Simulation summary

Formula & Symmetry & System & Theory & Result & experiment \\
\hline
B3 BeTe & - & -2.25% uniaxial deformation along [110], cell otherwise fixed & DFT-PBEsol & lowest optical phonon frequency at Γ (imaginary shown as negative) 482.2 cm-1 & - \\
Ga$_3$InP$_3$Sb & R3m, no. 160 & at the lattice parameters of InAl$_3$P$_3$Sb & DFT (r2SCAN) & theoretical band gap 0.00 eV & - \\
Hf$_3$SSe$_5$ & P3m1, no. 156 & - & rVV10 & theoretical band gap 0.47 eV & - \\
HgYAuGa & F-43m & - & PET-OMat-S (machine-learned potential) & isotropic shear modulus μ (Hill approximation) 7.04 GPa; Hill-averaged Young's modulus 20.43 GPa; stiffness matrix element C11 71.03 GPa; stiffness matrix element C12 67.10 GPa; stiffness matrix element C44 15.31 GPa; isotropic Poisson ratio (VRH) 0.450 & - \\
SZn & P3m1, no. 156 & (10$\bar{1}$0) biaxial strain, ε = -1% & hybrid DFT (HSE06) & theoretical band gap 3.33 eV & unstrained SZn (phase not stated): band gap = 3.66 eV (direct, bulk) \\
AlBiCdS & R3m, no. 160 & at the lattice parameters of CdAlSbS & DFT (r2SCAN) & average nearest-neighbor distance 2.452 Å; ⟨d⟩ from the Bi site to its 4 NNs 2.694 Å & - \\
SeZn & P3m1, no. 156 & (0001) biaxial strain, ε = +1% & DFT (r2SCAN) & a-axis length 4.043 Å; c-axis lattice parameter 26.07 Å; mass density 5.196 g/cc; average nearest-neighbor distance 2.458 Å; shortest Se–X distance (X in the first shell) 2.455 Å; d$_{max}$ from Se to its first coordination shell 2.469 Å & unstrained SeZn (F-43m): density = 5.27 g/cm³ (Irtran 4) \\
tetragonal intermetallic Sc$_{8}$Zr$_{2}$ZnHg & I4/mmm & - & r2SCAN+SOC & cell volume per atom 23.0 Å^3/atom & - \\